Calculated properties

Crystal & Space group & System & Theory & Remark & Result \\
\hline
Si & - & Pt$_\text{Si}$–Sb$_\text{Si}$, charge 0, spin 1/2, about Cs symmetry, nucleus: Si with 4 Si at 2.35 to 2.36 Å, 5.91 Å from the atom with the most spin, mean of 2 alike & DD-PBE0 on HSE06 geometries & the isotropic part lacks core polarization & isotropic ²⁹Si hyperfine coupling a -24.4 MHz; axial ²⁹Si hyperfine coupling b (A∥ = a + 2b) -3.81 MHz \\
Nb substituting for one W atom at a depth of 3.1 Å in Si-terminated tetragonal WSi$_{2}$(112) & - & - & rev-vdW-DF2 & this method missed its lab check on pure metals & substitution energy (Nb taken from solid Nb, W returned to solid W) -0.37 eV; segregation energy (from the like site 5.1 Å deep, negative if this site is favored) -0.04 eV \\
a-InZnO (In:Zn = 5:1) & - & Zn atom (with a share of the trapped electrons; neighbours O at 1.94, 1.97 and 2.01 Å; nearest metal In at 2.88 Å; 4.53 Å from the defect) at interstitial H (charge -1; as a hydroxyl; nearest metals Zn at 2.5 Å, In at 2.7 Å, In at 2.9 Å, In at 2.9 Å and In at 3.1 Å) & r²SCAN & not checked against measurements; a learned potential made the glass; it may ionize in a larger cell; metals trap two of the electrons, and in HSE06 such forms are almost never as stable as charge +1; includes a lasting rearrangement of the glass; without the cell's charged background, about 0.2 eV higher per unit of positive charge; with the core hole its sign may differ & initial-state Zn 1s binding-energy shift (relative to its element's mean in the defect-free film) 0.75 eV; initial-state Zn 1s binding-energy shift (relative to the same atom without the defect) 0.50 eV \\
4H-SiC & P6$_{3}$mc & Ti$_\text{Si}$–H$_\text{i}$, 4H polytype, charge 0, spin 1/2, on the quasi-cubic site of Si, about Cs symmetry, nucleus: Si with 4 C at 1.83 to 1.90 Å, 3.16 Å from the atom with the most spin, mean of 2 alike & DD-PBE0 on HSE06 geometries & this charge is never the stable one & net spin on the atom (in its Voronoi cell) 0.004 electrons \\
(101) face of α-cristobalite SiO$_{2}$ carrying 4.9 NH$_{2}$ per nm² & - & etch step (*O)SiF3 + HCl(g) → *OH + SiClF3(g) (HCl breaking the last Si-O back bond; once the site has reacted with 2 HF), cell area 1.63 nm² & r2SCAN+rVV10 & the surface is metastable, as it has a lower form & zero-point correction to the transition-state energy (relative to the separated reactants) 0.04 eV; zero-point correction to the reaction energy (from the separated reactants to the separated products) 0.11 eV \\
a-InGaZnO (In:Ga:Zn = 10:1:1) & - & In atom (bonded to 5 O; 3.88 Å from the defect) at interstitial H (charge -1; as H on metal; nearest metals Zn at 1.8 Å, In at 1.9 Å, In at 2.9 Å, In at 3.3 Å and In at 3.4 Å) & LAK on r2SCAN geometries & such values missed their lab check, which had only other elements; a learned potential made the glass; the structure isn't a minimum in HSE06; usually not the lowest form at this charge & quadrupole coupling C_Q of ¹¹⁵In 185 MHz \\
ZnTe & F-43m & P on Te's site, charge -1, Td symmetry, local vibrational mode: the 2nd highest of 2, mostly of atoms other than the defect's P & PBEsol at r2SCAN's lattice & may lie within the host's longitudinal optical band & harmonic wavenumber (64-site cell, one k-point) 203 cm-1 \\
gallium nitride (GaN) & - & P$_\text{N}$–F$_\text{i}$, net spin moment: 1 μB for charge +2, 0 μB for charge +1, metastable defect configuration for charge +1 & HISS & it has rearranged away from the named sites; one charge is never the lowest (negative U); such values missed their lab check & emission width at 0 K (electron capture at charge +2) 0.35 eV; emission width at 0 K (hole capture at charge +1) 0.42 eV \\
low-density a-InGaZnO$_{4}$ model with ρ = 5.53 g·cm⁻³ & - & nearest metal to an H on metal at interstitial H (charge -1) & HSE06 on r2SCAN geometries & such values missed their lab check; a learned potential made the glass; most sites include a lasting rearrangement of the glass; most sites probably have a lower form & size of the quadrupole coupling C_Q of ⁷¹Ga (mean over 8 sites where that is Ga) 23.2 MHz; size of the quadrupole coupling C_Q of ⁷¹Ga (lowest of 8 sites where that is Ga) 7.9 MHz; size of the quadrupole coupling C_Q of ⁷¹Ga (highest of 8 sites where that is Ga) 34.8 MHz; scatter (1σ) of the size of the quadrupole coupling C_Q of ⁷¹Ga (over 8 sites where that is Ga) 9.7 MHz; size of the quadrupole coupling C_Q of ⁷¹Ga (mean over the 4 sites where it's bonded to 3 O and 1 H) 31.0 MHz \\
gallium phosphide (GaP) & - & Si$_\text{Ga}$–Vac$_\text{P}$, charge -1, spin 1/2, about C1 symmetry, nucleus: P with 4 Ga at 2.35 to 2.41 Å, 2.41 Å from the atom with the most spin & r2SCAN on HSE06 geometries & a lower, rearranged state exists; the isotropic part lacks core polarization & isotropic ³¹P hyperfine coupling a 163 MHz; axial ³¹P hyperfine coupling b (A∥ = a + 2b) 19.6 MHz \\
reaction Ni(dmap)2* → Ni(dmap)* + dmap* on Ni/Si-terminated NiSi(111) precovered with 13.0 Si per nm² & - & 1.54 nm² cell, dmap: 1-dimethylamino-2-propoxide & harmonic transition-state theory on RPBE//rev-vdW-DF2 & the surface itself rearranges; the search may have missed a lower arrangement of the layer & log10 of the backward rate constant in s⁻¹ (300 °C, per site at unit coverages) -17.8 \\
a shorted capacitor of polar (Pca21) ZrO2 (001) between IrAl(110) electrodes & - & 8 cation planes thick, CsCl-type IrAl strained to fit the film, abrupt single-domain model, polarization counted from cubic fluorite, polarized from bottom to top, with one O moved from the film's outermost layer into the electrode at the bottom interface, one per 80 Å², neutral cell, planes counted from the interface that the polarization points away from & r2SCAN+rVV10 & not checked against measurements; an electrode reconstructed & mean cation Bader charge in cation plane 1 2.51 e; mean cation Bader charge in cation plane 2 2.67 e; mean cation Bader charge in cation plane 3 2.68 e; mean cation Bader charge in cation plane 4 2.68 e; mean cation Bader charge in cation plane 5 2.68 e; mean cation Bader charge in cation plane 6 2.68 e \\
a-Si$_{2}$N$_{2}$O with NH$_{2}$, OH and NH at 1.7, 3.4 and 3.4 per nm² respectively, after adsorption of 5.1 HCl per nm² & - & reaction HCl(g) → HCl(surface, split or whole), 1.18 nm² supercell & HSE06//r2SCAN+rVV10 & not checked against measurements; a rebuilt layer, which a real surface needn't reach; its edge-sharing tetrahedra may be unusually reactive; one patch of a glass that a learned potential made; the starting surface has a lower form & mean reaction energy (from zero up to this coverage) -1.01 eV; mean reaction energy (from 3.4 per nm² up to this coverage) -0.76 eV \\
Li on Cu's site in amorphous Cu50Zr50 & - & mean over sites & r²SCAN & a learned potential made the glass & magnetic moment of Li 0 μB; distance from Li to its nearest atom 2.46 Å \\
O/Ir(111) at θ = 1/4 ML, fcc hollow sites, (2×2) & - & band of the C-C stretch of CH bonded to two C and Ru (mixed with the bend of CH bonded to two C and Ru; the 4th highest in wavenumber of 4 such; one mode per cell) at the reacting site after the step Ru(EtCp)2 → C14H17Ru* + H* (Ru(EtCp)2 dissociates at a C-H bond of an ethyl's CH3), 1.0 nm² surface cell & PBEsol & such values missed their lab check in r2SCAN+rVV10; the product may have lower forms & harmonic wavenumber 1034 cm-1 \\
dissociation of adsorbed N(CH$_{3}$)$_{2}$ into CH$_{3}$NCH$_{2}$* and H* on Al-terminated ZrAl$_{3}$(110) (D0₂₃ structure) & - & - & rev-vdW-DF2 & this method missed its lab check & activation barrier from the adsorbed reactant 1.55 eV \\